First-principles data

Au3Pd2La (P6/mmm, #191) was studied in r2SCAN, where its Im ε_inter at ħω = 3 eV equals 9.5 and its Im ε_inter at ħω = 5 eV equals 5.2.